Computed values

We ran DFT (r2SCAN) on the (130) surface plane of SrMg5Sn2 (Immm, No. 71) and found that its work function is 3.6 eV. When NbMoO4 (Cmmm) is calculated with DFT (r2SCAN), the formation energy is -2.4 eV per atom. When Sr3Sc2Ge3O12 (Ia-3d) is calculated with r2SCAN with independent particles and HSE06's gap, at long wavelengths, the long-wave birefringence by independent particles is 0.000 and the long-wave refractive index by independent particles is 1.82. We ran DFT (r2SCAN) on the (01-12) surface plane of LiCuF2 (R-3m, No. 166) and found that its ionization energy is 5.2 eV.